Simulation summary

crystal; system; functional; remark; ¹⁷O quadrupolar coupling constant C_Q [MHz]; quadrupole asymmetry parameter η
amorphous InGaZnO₄ with a low mass density of 4.75 g cm⁻³; "O atom (bonded to 1 In, 1 Ga and 1 Zn; 2.45 Å from the defect) at interstitial H (charge -1; as H on metal; nearest metals Ga at 1.6 Å, In at 2.3 Å, Zn at 2.7 Å, Ga at 3.0 Å and Ga at 3.0 Å)"; r²SCAN; "such values missed their lab check; a learned potential made the glass; usually not the lowest form at this charge; includes a lasting rearrangement of the glass"; 6.23; 0.21